Computed values

monoclinic YK3F6 (P2_1/c, monoclinic) by PBE+D3 (remark: without LO-TO splitting) => top zone-centre optical mode 452 cm⁻¹